{"compound": "monoclinic-phase HfO₂(1̄11) without adsorbates", "system": "recoil ejection of Hf from the surface, kick 25° from the outward normal at a random open azimuth to the Hf atom, which has 6 Hf-O bonds to the surface and lies 0.91 Å below the highest atom, 1.31 nm² cell at 0 K, one trajectory after a recoil of 28.91 eV, the departing fragment being the kicked atoms with any ligands that hung on them, less any that have broken away", "method": "r²SCAN molecular dynamics", "remark": "may be off, as the trajectory didn't conserve energy well", "magnetic moment within the departing fragment's atomic spheres at 11.1 fs [μ_B]": 0.00, "magnetic moment within the departing fragment's atomic spheres at 21.53 fs [μ_B]": 0.00, "magnetic moment within the departing fragment's atomic spheres at 32.93 fs [μ_B]": 0.00, "magnetic moment within the departing fragment's atomic spheres at 44.68 fs [μ_B]": 0.00, "magnetic moment within the departing fragment's atomic spheres at 59.83 fs [μ_B]": 0.00, "magnetic moment within the departing fragment's atomic spheres at 74.12 fs [μ_B]": 0.00}